DFT results

According to r²SCAN, Cu as a dilute alloying solute in MAX-phase V2GaC (remark: it replaces Ga; with a chemical potential of -0.66 eV for the replaced atom) has a heat of solution from its element of 0.24 eV.
At the r²SCAN level, Zn as a dilute alloying solute in AlB2-type TaB2 [P6/mmm] (remark: it replaces Ta; with a chemical potential of -1.32 eV for the replaced atom) shows a heat of solution from its element of 1.30 eV.